{"formula": "PdSi (palladium monosilicide)", "sg": "Pnma, orthorhombic", "case": "mode I cleavage on (100), MnP-type, b < a < c, cleaved between atomic layers 0.83 Å apart, both faces Si-terminated", "xc": "PBEsol on rescaled r2SCAN geometries", "remark": "not checked against measurements", "unrelaxed cleavage energy (total for both faces) [J m⁻²]": 3.83, "σ_max of the rigid traction–separation curve (estimated at the r²SCAN peak position) [GPa]": 27.1}